Compound  Symmetry  Case  Theory  Remark  Result  expt.
monoclinic As₃B₂Ga₄N₃  Cm  -  r2SCAN  -  mass density 5.277 g/cm^3; average nearest-neighbor distance 1.933 angstrom; a 17.99 angstrom; b 2.872 angstrom; lattice constant c 6.922 angstrom; lattice parameter β (conventional cell) 93.23 deg  -
hexagonal BeLa₂Sb₂Se  P-6m2  -  PET-OMat-S (machine-learned potential)  -  mean atomic volume 36.4 A^3/atom  -
orthorhombic ordered Ta₀.₅Nb₀.₅P  Imm2  -3% (010) biaxial strain, out-of-plane dimension fixed  r2SCAN  -  energy difference ΔE with respect to the unstrained lattice 44.43 meV per atom; average in-plane normal stress (+ tensile, − compressive) -15.70 GPa  -
O₂Ti-II  Pbcn  biaxially strained by +1% in the (100) plane  LDA  doubtful  electron band mass 1.82 m₀  unstrained O2Ti (anatase, I41/amd): electron mass 1 m_e (smallest effective mass, slightly oxygen-deficient)